| Formula | Symmetry | System | Functional | Volume [Å³/atom] |
|---|---|---|---|---|
| GeSi2 | P-3m1 | - | GFN1-xTB (tight binding) | 22.7 |
| CuPS3 | C2/m | C2/m order with 43% unlike pairs | PBEsol | 20.1 |